{"formula": "initial TS of Cd–Te bond oxidation in Cd(OH)(H2O)2–TeH (CdTe cluster model) by H2O2 in aqueous solution", "case": "3 further explicit waters, etchant at 1 mol/L, multistep oxidation; at this point: Te-O forms, O-O breaks and H transfer", "xc": "ωB97M-V/SMD//B3LYP-D4", "remark": "probably too high, as this functional overestimates saddles with a long O-O bond", "Wiberg bond index (WBI) for the Cd-Te bond to the departing group": 0.48, "IAO charge on the central Cd atom [e]": 1.41, "IAO-derived partial atomic charge on the Te being displaced [e]": -0.39}